Within PET-OMat-S (machine-learned potential), FeCo3Ni2Zn2N2 [Fmmm] is found to have a heat of formation of -0.14 eV per atom.
Within r2SCAN, MgCd3SeTe3 [Pmm2] (-2% uniaxial strain along [010]) is found to have an a-axis length of 4.459 Å, a lattice constant b of 4.557 Å, a c-axis lattice parameter of 12.91 Å, a density of 5.212 g/cm³, a mean nearest-neighbour distance of 2.745 Å and a shortest Cd nearest-neighbour distance of 2.701 Å.